Relaxed structures from a DFT study of these cases:
- a C dangling bond (backed by three C, a C on a Si site of the top layer) with added SH near the interface of SiO2 on the polar faces of 4H-SiC (model 4)
- a C dangling bond (backed by three C, a C on a Si site of the top layer) near the interface of SiO2 on the polar faces of 4H-SiC (model 4)

They can include metastable forms and reference structures, such as a clean host or a free molecule. Learned potentials proposed many of the starting structures, and made any amorphous part.

A periodic cell (C92H8O62SSi118), relaxed in r2SCAN:
281
Lattice="11.0972 0 0 -0.4268 11.089 0 -0.2095 -0.4619 25.8273" pbc="T T T"
C 10.219 9.21 0.555
C 1.652 0.388 0.709
C 9.744 1.118 0.718
C 6.72 1.914 0.688
C 0.77 3.325 0.709
C 8.893 4.114 0.652
C 7.183 9.96 0.691
C 4.187 10.661 0.741
C 3.775 2.57 0.828
C 5.927 4.712 0.811
C 2.952 5.529 0.777
C -0.039 6.274 0.76
C 8.05 7.029 0.794
C 5.076 7.732 0.825
C 2.188 8.556 0.762
Si 6.321 0.149 1.257
Si 0.357 1.603 1.341
Si 8.457 2.366 1.301
Si 10.602 4.564 1.342
Si 1.685 6.783 1.302
Si 9.774 7.516 1.308
Si 0.81 9.742 1.309
Si 8.926 10.455 1.26
Si 3.355 0.837 1.374
Si 2.486 3.812 1.355
Si 7.634 5.3 1.373
Si 4.65 6.003 1.362
Si 6.775 8.234 1.385
Si 5.451 3.053 1.515
Si 3.847 8.967 1.513
C 6.353 0.126 3.196
C 0.367 1.595 3.232
C 8.474 2.345 3.213
C 10.607 4.554 3.236
C 1.666 6.787 3.218
C 9.768 7.521 3.217
C 0.799 9.722 3.213
C 8.916 10.458 3.183
C 3.358 0.843 3.264
C 5.481 3.056 3.349
C 2.494 3.809 3.254
C 7.628 5.29 3.263
C 4.659 6.014 3.264
C 6.779 8.253 3.267
C 3.813 8.983 3.346
Si 9.754 1.101 3.84
Si -0.05 6.288 3.845
Si 10.187 9.235 3.848
Si 7.205 9.983 3.846
Si 1.645 0.359 3.864
Si 6.783 1.83 3.885
Si 3.763 2.57 3.909
Si 0.787 3.321 3.867
Si 8.907 4.058 3.872
Si 5.928 4.795 3.91
Si 2.935 5.539 3.863
Si 8.065 7.021 3.872
Si 5.088 7.739 3.914
Si 2.079 8.495 3.881
Si 4.232 10.723 3.893
C 9.752 1.101 5.74
C -0.057 6.28 5.739
C 10.183 9.24 5.741
C 7.2 9.982 5.746
C 1.645 0.362 5.753
C 6.78 1.835 5.773
C 3.776 2.574 5.782
C 0.786 3.317 5.752
C 8.906 4.053 5.761
C 5.926 4.796 5.784
C 2.93 5.539 5.75
C 8.056 7.017 5.76
C 5.074 7.751 5.786
C 2.072 8.498 5.762
C 4.223 10.721 5.775
Si 8.054 0.607 6.402
Si 5.07 1.349 6.412
Si 2.066 2.091 6.393
Si 10.181 2.821 6.394
Si 7.205 3.56 6.408
Si 4.21 4.304 6.39
Si 1.219 5.044 6.373
Si 9.334 5.781 6.383
Si 6.348 6.52 6.407
Si 3.357 7.262 6.39
Si 0.363 8.006 6.382
Si 8.476 8.748 6.381
Si 5.5 9.484 6.404
Si 2.507 10.226 6.389
Si 10.606 10.964 6.379
C -0.066 -0.118 8.273
C 8.048 0.609 8.301
C 5.068 1.345 8.307
C 2.068 2.1 8.279
C 10.18 2.82 8.299
C 7.203 3.561 8.306
C 4.212 4.299 8.271
C 1.218 5.043 8.259
C 9.325 5.779 8.275
C 6.333 6.52 8.29
C 3.354 7.26 8.278
C 0.358 8.007 8.275
C 8.467 8.748 8.277
C 5.494 9.485 8.304
C 2.506 10.227 8.281
Si 1.648 0.378 8.888
Si 9.747 1.095 8.935
Si 6.773 1.84 8.942
Si 3.78 2.58 8.899
Si 0.788 3.332 8.915
Si 8.912 4.058 8.931
Si 5.912 4.791 8.91
Si 2.929 5.524 8.882
Si -0.062 6.269 8.883
Si 8.038 7.015 8.891
Si 5.057 7.759 8.918
Si 2.075 8.496 8.89
Si 10.173 9.25 8.891
Si 7.2 9.979 8.937
Si 4.21 10.708 8.937
C 1.648 0.389 10.758
C 9.735 1.092 10.842
C 6.769 1.843 10.841
C 3.781 2.574 10.773
C 0.784 3.339 10.813
C 8.914 4.064 10.835
C 5.903 4.786 10.793
C 2.931 5.509 10.751
C -0.059 6.269 10.756
C 8.029 7.015 10.76
C 5.05 7.761 10.811
C 2.072 8.491 10.766
C 10.175 9.255 10.769
C 7.197 9.984 10.843
C 4.205 10.702 10.845
Si 9.754 7.512 11.326
Si 3.353 0.872 11.425
Si 0.353 1.606 11.407
Si 5.463 3.062 11.443
Si 2.513 3.785 11.423
Si 7.606 5.289 11.414
Si 4.617 6.026 11.399
Si 1.659 6.745 11.356
Si 6.767 8.255 11.433
Si 0.8 9.75 11.352
Si 6.341 0.123 11.494
Si 8.472 2.347 11.49
Si 10.617 4.583 11.49
Si 3.751 8.97 11.473
Si 8.903 10.445 11.514
C 9.748 7.51 13.143
C 1.694 6.689 13.199
C 0.837 9.794 13.194
C 3.381 1.011 13.344
C 0.327 1.61 13.264
C 2.621 3.659 13.338
C 7.569 5.279 13.296
C 4.596 6.031 13.271
C 6.774 8.252 13.327
C 6.335 0.129 13.407
C 8.45 2.364 13.41
C 5.309 3.018 13.359
C 3.726 8.964 13.431
C 10.642 4.609 13.491
C 8.909 10.413 13.539
C 3.769 2.544 13.788
Si 8.096 7.021 13.821
Si 1.631 0.41 13.855
Si 5.818 4.79 13.895
Si 2.931 5.463 13.898
Si -0.003 6.477 13.936
Si 5.082 7.713 13.93
Si 1.898 8.421 13.926
Si 10.341 9.103 13.941
Si 9.751 1.107 13.993
Si 6.727 1.87 14.05
Si 0.833 3.283 13.965
Si 8.861 4.118 14.026
Si 4.176 10.729 13.98
Si 7.13 9.945 14.081
C 0.376 8.015 15.152
O 8.435 6.997 15.432
O 1.416 0.429 15.507
O 5.699 4.94 15.525
O 2.82 5.487 15.532
O 5.371 7.532 15.546
O 9.988 1.192 15.633
S 3.945 2.496 15.598
O 0.787 3.02 15.608
O 4.203 10.507 15.61
O 7.018 1.975 15.67
O 8.627 4.374 15.652
O 6.775 9.902 15.718
H 3.039 1.549 15.873
Si 0.389 1.535 16.173
H 0.382 8.073 16.234
Si 8.472 5.77 16.497
Si 5.634 6.242 16.512
Si 5.433 10.212 16.624
Si 2.923 5.531 17.147
Si 6.755 1.88 17.264
O 7.065 6.058 17.309
O 9.803 5.776 17.403
O 6.101 0.439 17.526
O 4.334 6.304 17.48
O 1.465 6.139 17.551
O 5.732 3.032 17.748
O 0.534 1.458 17.755
O 4.934 9.189 17.8
O 3.23 4.186 18.005
O 8.073 1.89 18.232
Si -0.006 6.241 18.245
O -0.339 7.794 18.594
Si 4.531 3.512 18.723
Si 0.254 0.905 19.243
O 10.517 10.41 19.183
Si 4.604 9.637 19.336
O 3.925 -0.276 19.446
O 3.847 2.267 19.444
O 0.071 5.264 19.556
Si 0.001 8.975 19.646
Si 8.526 1.958 19.799
O 5.348 4.403 19.817
O 1.603 9.021 19.784
O 10.152 1.817 19.851
O 5.963 10.086 20.029
O 1.626 0.996 20.094
Si 3.243 0.988 20.172
O 2.285 6.487 20.243
O 4.061 8.389 20.226
O 7.909 3.377 20.344
Si 2.557 8.039 20.646
O 8.024 0.768 20.797
Si 1.116 5.47 20.757
Si 6.458 3.894 20.897
O 8.242 9.251 20.936
O -0.507 8.51 21.114
Si 7.089 10.359 21.112
O 1.841 4.166 21.397
O 5.842 2.578 21.604
O 3.669 1.092 21.744
O 8.605 6.743 21.744
Si 9.163 8.261 21.807
O 6.597 5.108 21.948
O 0.42 6.186 22.034
O 2.166 8.221 22.226
Si 4.595 2.16 22.52
O 6.572 10.073 22.624
Si 7.531 6.107 22.786
O 3.814 3.515 22.947
Si 2.469 4.374 22.898
Si 1.407 7.028 23.041
O 2.631 5.953 23.312
O 6.661 7.376 23.395
O 9.189 8.574 23.413
Si 6.264 8.943 23.747
O 5.215 1.537 23.891
O 8.289 5.192 23.93
O 7.663 2.561 24.05
O 4.655 9.025 23.955
O 2.983 -0.347 24.141
O 1.01 1.428 24.108
O 10.135 3.245 24.096
O 1.491 3.919 24.077
O -0.006 10.057 24.074
O 0.335 7.465 24.178
Si 10.382 8.681 24.518
Si 8.673 3.729 24.592
Si 1.486 0.001 24.68
Si 0.49 2.843 24.69
Si 6.282 2.278 24.863
Si 3.478 9.621 24.875
O 7.052 9.467 25.065
O 5.747 3.837 25.219
O 2.461 8.326 25.199
H 9.538 0.666 25.446
H 2.78 5.077 25.514
H -0.254 5.795 25.492
H 7.8 6.569 25.531
H 3.631 2.12 25.562
H 4.809 7.275 25.56

A periodic cell (C92H8O62SSi118, charge +1, net moment 1 μB), relaxed in r2SCAN:
281
Lattice="11.0972 0 0 -0.4268 11.089 0 -0.2095 -0.4619 25.8273" pbc="T T T"
C 8.893 4.115 0.65
C 10.22 9.211 0.553
C 1.653 0.389 0.706
C 9.744 1.12 0.716
C 6.721 1.916 0.687
C 0.77 3.326 0.707
C 7.184 9.961 0.683
C 4.189 10.662 0.739
C 3.775 2.571 0.825
C 5.928 4.712 0.807
C 2.953 5.53 0.774
C -0.039 6.275 0.758
C 8.051 7.03 0.791
C 5.077 7.733 0.823
C 2.191 8.557 0.757
Si 6.321 0.153 1.254
Si 0.358 1.605 1.338
Si 8.457 2.369 1.298
Si 10.601 4.565 1.339
Si 1.684 6.785 1.299
Si 9.775 7.519 1.306
Si 0.808 9.746 1.306
Si 8.927 10.458 1.256
Si 3.354 0.839 1.371
Si 2.483 3.814 1.351
Si 7.635 5.303 1.371
Si 4.649 6.005 1.36
Si 6.775 8.237 1.381
Si 5.45 3.053 1.513
Si 3.848 8.971 1.511
C 6.355 0.126 3.195
C 0.369 1.595 3.23
C 8.476 2.346 3.212
C 10.608 4.554 3.234
C 1.667 6.787 3.215
C 9.77 7.521 3.215
C 0.8 9.722 3.211
C 8.917 10.459 3.181
C 3.36 0.843 3.262
C 5.482 3.057 3.347
C 2.495 3.809 3.252
C 7.629 5.291 3.261
C 4.661 6.014 3.262
C 6.781 8.254 3.265
C 3.815 8.983 3.345
Si 9.756 1.1 3.838
Si -0.047 6.287 3.844
Si 10.189 9.234 3.846
Si 7.208 9.983 3.846
Si 1.648 0.358 3.862
Si 6.786 1.83 3.883
Si 3.765 2.57 3.907
Si 0.788 3.32 3.866
Si 8.91 4.057 3.871
Si 5.931 4.794 3.909
Si 2.937 5.538 3.861
Si 8.068 7.021 3.871
Si 5.091 7.739 3.912
Si 2.081 8.494 3.88
Si 4.234 10.723 3.892
C 9.753 1.101 5.74
C 2.931 5.54 5.749
C -0.057 6.281 5.739
C 10.184 9.24 5.74
C 7.202 9.983 5.746
C 1.647 0.362 5.752
C 6.781 1.835 5.773
C 3.776 2.575 5.782
C 0.787 3.318 5.752
C 8.906 4.054 5.76
C 5.927 4.797 5.783
C 8.057 7.018 5.76
C 5.076 7.752 5.785
C 2.073 8.499 5.762
C 4.225 10.722 5.774
Si 8.056 0.607 6.402
Si 5.072 1.349 6.412
Si 2.067 2.091 6.392
Si 10.183 2.821 6.394
Si 7.207 3.56 6.408
Si 4.211 4.304 6.389
Si 1.221 5.044 6.373
Si 9.336 5.78 6.383
Si 6.35 6.52 6.407
Si 3.359 7.262 6.391
Si 0.364 8.005 6.383
Si 8.478 8.747 6.382
Si 5.502 9.484 6.405
Si 2.509 10.226 6.389
Si 10.607 10.964 6.379
C -0.065 -0.117 8.274
C 8.049 0.609 8.302
C 5.069 1.346 8.307
C 2.068 2.101 8.279
C 10.18 2.821 8.3
C 7.204 3.562 8.307
C 4.212 4.3 8.27
C 1.219 5.044 8.26
C 9.326 5.78 8.276
C 6.334 6.521 8.291
C 3.355 7.262 8.279
C 0.359 8.008 8.277
C 8.469 8.748 8.278
C 5.495 9.485 8.306
C 2.507 10.228 8.282
Si 1.648 0.379 8.889
Si 9.747 1.096 8.937
Si 6.773 1.842 8.943
Si 3.78 2.582 8.897
Si 0.788 3.333 8.915
Si 8.912 4.06 8.934
Si 5.911 4.793 8.911
Si 2.929 5.527 8.883
Si -0.061 6.271 8.886
Si 8.038 7.016 8.893
Si 5.057 7.761 8.92
Si 2.076 8.498 8.893
Si 10.174 9.251 8.893
Si 7.201 9.98 8.939
Si 4.21 10.71 8.938
C 1.65 0.39 10.76
C 9.736 1.091 10.844
C 6.771 1.843 10.843
C 3.783 2.574 10.773
C 0.784 3.34 10.815
C 8.915 4.064 10.838
C 5.903 4.785 10.796
C 2.932 5.511 10.752
C -0.057 6.269 10.759
C 8.03 7.015 10.762
C 5.052 7.762 10.814
C 2.074 8.491 10.769
C 10.176 9.256 10.771
C 7.199 9.983 10.843
C 4.207 10.702 10.848
Si 9.754 7.513 11.331
Si 3.353 0.874 11.424
Si 0.352 1.606 11.409
Si 5.462 3.063 11.442
Si 2.514 3.788 11.42
Si 7.606 5.29 11.418
Si 4.618 6.028 11.401
Si 1.659 6.747 11.36
Si 6.768 8.255 11.437
Si 0.8 9.751 11.356
Si 6.343 0.123 11.494
Si 8.474 2.348 11.493
Si 10.617 4.585 11.495
Si 3.752 8.97 11.479
Si 8.904 10.445 11.518
C 9.748 7.509 13.147
C 1.694 6.69 13.203
C 0.838 9.794 13.198
C 3.383 1.01 13.347
C 0.329 1.611 13.266
C 2.618 3.664 13.335
C 7.568 5.278 13.299
C 4.596 6.031 13.272
C 6.775 8.25 13.329
C 6.338 0.128 13.402
C 8.454 2.364 13.413
C 5.312 3.016 13.364
C 3.728 8.964 13.441
C 10.642 4.61 13.496
C 8.91 10.413 13.542
C 3.77 2.539 13.784
Si 8.098 7.02 13.828
Si 1.629 0.408 13.858
Si 5.82 4.792 13.901
Si 2.932 5.467 13.902
Si -0.002 6.478 13.945
Si 5.086 7.711 13.936
Si 1.898 8.421 13.935
Si 10.342 9.1 13.947
Si 9.755 1.105 13.998
Si 6.735 1.865 14.044
Si 0.831 3.281 13.968
Si 8.861 4.117 14.033
Si 4.183 10.727 13.977
Si 7.131 9.942 14.084
C 0.377 8.014 15.159
O 8.436 6.991 15.437
O 1.43 0.437 15.512
O 5.682 4.931 15.529
O 2.82 5.47 15.534
O 5.373 7.524 15.549
O 9.995 1.198 15.636
S 3.905 2.524 15.595
O 0.806 3.018 15.611
O 4.209 10.565 15.612
O 6.979 1.972 15.668
O 8.618 4.366 15.656
O 6.766 9.9 15.716
H 3.039 1.532 15.861
Si 0.394 1.536 16.184
H 0.379 8.072 16.24
Si 8.469 5.763 16.504
Si 5.628 6.236 16.52
Si 5.432 10.222 16.631
Si 2.916 5.531 17.153
Si 6.759 1.883 17.273
O 7.059 6.048 17.31
O 9.802 5.766 17.403
O 6.121 0.436 17.541
O 1.458 6.133 17.549
O 4.325 6.306 17.483
O 5.712 3.02 17.738
O 0.543 1.459 17.762
O 4.914 9.194 17.789
O 3.233 4.17 17.984
O 8.082 1.913 18.224
Si -0.012 6.235 18.251
O -0.346 7.788 18.592
Si 4.526 3.505 18.73
O 10.514 10.407 19.177
Si 0.253 0.9 19.25
Si 4.598 9.63 19.334
O 3.926 -0.277 19.448
O 3.834 2.267 19.45
O 0.066 5.255 19.557
Si -0.002 8.971 19.642
Si 8.527 1.963 19.799
O 5.349 4.399 19.812
O 1.6 9.016 19.774
O 10.151 1.815 19.852
O 5.965 10.067 20.019
O 1.622 0.987 20.104
Si 3.239 0.982 20.179
O 2.277 6.481 20.239
O 4.056 8.379 20.218
O 7.908 3.38 20.346
Si 2.551 8.032 20.64
O 8.011 0.768 20.78
Si 1.111 5.463 20.76
Si 6.457 3.894 20.899
O 8.247 9.256 20.933
O -0.506 8.506 21.112
Si 7.087 10.356 21.102
O 1.84 4.161 21.399
O 5.84 2.578 21.604
O 3.669 1.087 21.75
O 8.601 6.744 21.74
Si 9.163 8.261 21.803
O 6.592 5.109 21.948
O 0.415 6.18 22.035
O 2.162 8.218 22.22
Si 4.594 2.158 22.521
O 6.57 10.074 22.616
Si 7.529 6.109 22.782
Si 2.471 4.374 22.898
O 3.814 3.513 22.951
Si 1.405 7.025 23.036
O 2.631 5.954 23.311
O 6.662 7.377 23.398
O 9.189 8.571 23.411
Si 6.265 8.944 23.739
O 5.215 1.535 23.893
O 8.287 5.195 23.93
O 7.665 2.562 24.049
O 4.656 9.024 23.956
O 2.984 -0.346 24.139
O 1.01 1.43 24.106
O 10.136 3.248 24.095
O 1.494 3.923 24.081
O -0.007 10.057 24.073
O 0.339 7.465 24.178
Si 10.383 8.679 24.51
Si 8.673 3.733 24.585
Si 1.485 0.002 24.673
Si 0.49 2.845 24.684
Si 6.283 2.278 24.858
Si 3.479 9.624 24.87
O 7.05 9.475 25.061
O 5.75 3.839 25.22
O 2.46 8.329 25.201
H 9.539 0.668 25.443
H 2.78 5.079 25.511
H -0.253 5.796 25.49
H 7.802 6.568 25.528
H 3.632 2.122 25.559
H 4.81 7.277 25.558

A periodic cell (C92H8O62SSi118, charge +2), relaxed in r2SCAN:
281
Lattice="11.0972 0 0 -0.4268 11.089 0 -0.2095 -0.4619 25.8273" pbc="T T T"
C 10.214 9.21 0.547
C 8.885 4.114 0.644
C 1.647 0.388 0.7
C 9.738 1.12 0.709
C 6.713 1.916 0.683
C 0.762 3.325 0.701
C 2.188 8.556 0.747
C 7.179 9.958 0.672
C 4.184 10.662 0.733
C 3.767 2.571 0.819
C 5.921 4.708 0.796
C 2.947 5.529 0.767
C -0.046 6.273 0.751
C 8.045 7.03 0.785
C 5.069 7.731 0.818
Si 6.312 0.156 1.25
Si 0.35 1.607 1.332
Si 8.449 2.371 1.292
Si 2.473 3.814 1.344
Si 10.591 4.564 1.332
Si 1.675 6.786 1.292
Si 9.768 7.521 1.3
Si 0.798 9.748 1.3
Si 8.922 10.46 1.251
Si 3.345 0.84 1.365
Si 7.628 5.304 1.364
Si 4.64 6.006 1.355
Si 6.767 8.238 1.376
Si 5.44 3.052 1.508
Si 3.842 8.975 1.507
C 6.351 0.125 3.19
C 0.363 1.594 3.225
C 8.471 2.344 3.207
C 2.49 3.808 3.246
C 10.603 4.553 3.229
C 1.661 6.787 3.208
C 9.764 7.519 3.21
C 0.795 9.72 3.205
C 8.913 10.458 3.176
C 3.355 0.842 3.257
C 5.476 3.055 3.342
C 7.623 5.291 3.255
C 4.656 6.013 3.256
C 6.776 8.254 3.26
C 3.81 8.982 3.341
Si 9.752 1.098 3.836
Si -0.052 6.284 3.841
Si 10.185 9.231 3.843
Si 7.205 9.98 3.844
Si 1.644 0.356 3.859
Si 6.783 1.828 3.88
Si 3.761 2.568 3.904
Si 0.784 3.318 3.862
Si 8.906 4.054 3.867
Si 5.927 4.791 3.906
Si 2.933 5.535 3.857
Si 8.064 7.018 3.867
Si 5.088 7.736 3.909
Si 2.077 8.491 3.877
Si 4.231 10.721 3.889
C 1.642 0.362 5.748
C 9.747 1.101 5.737
C 0.782 3.317 5.748
C 2.926 5.54 5.744
C -0.062 6.281 5.735
C 10.179 9.24 5.736
C 7.197 9.983 5.744
C 6.776 1.835 5.769
C 3.771 2.574 5.778
C 8.901 4.054 5.756
C 5.922 4.796 5.78
C 8.052 7.018 5.756
C 5.071 7.751 5.781
C 2.068 8.499 5.758
C 4.22 10.722 5.771
Si 8.053 0.606 6.402
Si 5.068 1.348 6.411
Si 2.063 2.09 6.39
Si 10.179 2.819 6.393
Si 7.203 3.559 6.407
Si 4.207 4.303 6.387
Si 1.217 5.042 6.371
Si 9.332 5.779 6.382
Si 6.347 6.518 6.406
Si 3.356 7.26 6.388
Si 0.36 8.004 6.38
Si 8.474 8.745 6.381
Si 5.498 9.483 6.403
Si 2.505 10.224 6.388
Si 10.604 10.962 6.378
C 11.027 -0.117 8.271
C 8.044 0.609 8.3
C 5.064 1.346 8.305
C 2.063 2.102 8.276
C 10.175 2.82 8.298
C 7.199 3.561 8.305
C 4.207 4.3 8.267
C 1.214 5.044 8.257
C 9.321 5.779 8.273
C 6.329 6.52 8.288
C 3.35 7.262 8.275
C 0.354 8.008 8.273
C 8.464 8.748 8.276
C 5.491 9.485 8.303
C 2.502 10.227 8.278
Si 1.642 0.38 8.889
Si 9.741 1.097 8.939
Si 6.767 1.843 8.945
Si 3.774 2.583 8.897
Si 0.782 3.334 8.916
Si 8.906 4.061 8.935
Si 5.905 4.793 8.911
Si 2.923 5.528 8.883
Si -0.068 6.272 8.885
Si 8.032 7.017 8.892
Si 5.051 7.761 8.919
Si 2.07 8.499 8.892
Si 10.168 9.253 8.893
Si 7.196 9.981 8.94
Si 4.204 10.711 8.939
C 1.647 0.389 10.757
C 9.733 1.091 10.844
C 6.768 1.842 10.845
C 3.779 2.573 10.771
C 0.78 3.34 10.814
C 8.911 4.063 10.838
C 5.899 4.784 10.794
C 2.928 5.51 10.75
C -0.061 6.268 10.757
C 8.026 7.014 10.76
C 5.048 7.761 10.811
C 2.069 8.49 10.766
C 10.172 9.256 10.77
C 7.196 9.982 10.842
C 4.203 10.7 10.845
Si 9.748 7.514 11.332
Si 3.348 0.874 11.426
Si 0.349 1.607 11.414
Si 5.455 3.063 11.447
Si 2.509 3.788 11.424
Si 7.6 5.29 11.419
Si 4.612 6.029 11.402
Si 1.653 6.748 11.362
Si 6.763 8.256 11.438
Si 0.796 9.753 11.359
Si 6.337 0.123 11.499
Si 8.469 2.348 11.501
Si 10.611 4.586 11.501
Si 3.745 8.971 11.479
Si 8.899 10.447 11.525
C 9.745 7.51 13.146
C 1.69 6.689 13.203
C 0.837 9.795 13.198
C 3.383 1.005 13.339
C 0.33 1.611 13.265
C 2.614 3.666 13.336
C 7.564 5.278 13.299
C 4.593 6.031 13.271
C 6.772 8.25 13.326
C 6.335 0.126 13.403
C 8.452 2.361 13.42
C 5.309 3.013 13.37
C 3.723 8.961 13.433
C 10.635 4.612 13.495
C 8.908 10.413 13.541
C 3.773 2.529 13.794
Si 8.096 7.019 13.831
Si 1.634 0.408 13.871
Si 5.821 4.793 13.899
Si 2.929 5.464 13.905
Si 5.083 7.711 13.935
Si 1.896 8.419 13.937
Si 9.762 1.102 14.014
Si 0.829 3.279 13.976
Si 8.859 4.114 14.042
Si -0.004 6.476 13.95
Si 10.345 9.098 13.952
Si 4.181 10.718 13.984
Si 6.731 1.862 14.051
Si 7.133 9.938 14.091
C 0.377 8.012 15.16
O 8.43 6.992 15.437
O 1.434 0.435 15.509
O 5.678 4.945 15.533
O 2.827 5.457 15.537
O 5.368 7.531 15.548
O 10.01 1.193 15.644
S 3.777 2.368 15.595
O 0.783 3.03 15.612
O 4.216 10.522 15.61
O 6.952 1.98 15.672
O 8.605 4.37 15.658
O 6.774 9.889 15.717
H 4.444 3.504 15.824
Si 0.419 1.535 16.193
H 0.379 8.073 16.241
Si 8.464 5.767 16.509
Si 5.622 6.255 16.532
Si 5.436 10.199 16.636
Si 2.904 5.544 17.159
Si 6.737 1.872 17.279
O 7.053 6.055 17.313
O 9.798 5.769 17.4
O 6.134 0.412 17.54
O 1.449 6.145 17.543
O 4.315 6.318 17.485
O 5.641 2.982 17.707
O 0.552 1.462 17.77
O 4.919 9.179 17.8
O 3.231 4.171 17.962
O 8.047 1.941 18.238
Si -0.02 6.242 18.253
O -0.355 7.794 18.589
Si 4.5 3.495 18.739
O 10.496 10.41 19.175
Si 0.243 0.901 19.253
Si 4.586 9.639 19.337
O 3.914 -0.264 19.427
O 3.791 2.29 19.489
O 0.061 5.258 19.553
Si -0.015 8.978 19.642
O 10.142 1.824 19.842
Si 8.519 1.972 19.808
O 5.359 4.389 19.791
O 1.587 9.024 19.779
O 5.942 10.092 20.03
O 1.602 0.975 20.124
Si 3.219 0.975 20.185
O 2.267 6.488 20.238
O 4.043 8.393 20.226
O 7.907 3.385 20.369
Si 2.539 8.04 20.641
O 8.013 0.771 20.786
Si 1.103 5.466 20.757
Si 6.448 3.893 20.901
O 8.224 9.248 20.929
O 10.577 8.507 21.11
Si 7.078 10.363 21.103
O 1.835 4.164 21.395
O 5.823 2.578 21.603
O 8.588 6.74 21.736
O 3.664 1.062 21.754
Si 9.147 8.258 21.795
O 6.568 5.111 21.95
O 0.406 6.179 22.035
O 2.152 8.22 22.223
Si 4.579 2.147 22.516
O 6.566 10.08 22.621
Si 7.515 6.107 22.776
Si 2.462 4.373 22.894
O 3.795 3.497 22.957
Si 1.398 7.022 23.031
O 2.626 5.953 23.31
O 6.656 7.376 23.403
O 9.177 8.567 23.406
Si 6.261 8.944 23.732
O 5.203 1.528 23.892
O 8.273 5.193 23.927
O 7.655 2.558 24.046
O 4.653 9.019 23.958
O 2.976 -0.348 24.136
O 1.008 1.433 24.101
O 10.125 3.242 24.091
O 1.48 3.932 24.08
O -0.018 10.059 24.07
O 0.334 7.464 24.18
Si 10.375 8.676 24.497
Si 8.663 3.731 24.573
Si 1.477 0.002 24.662
Si 0.482 2.846 24.674
Si 6.273 2.275 24.848
Si 3.474 9.624 24.861
O 7.043 9.479 25.06
O 5.743 3.838 25.216
O 2.453 8.329 25.2
H 9.533 0.667 25.436
H 2.773 5.079 25.504
H -0.258 5.795 25.483
H 7.797 6.566 25.521
H 3.625 2.12 25.552
H 4.803 7.276 25.552
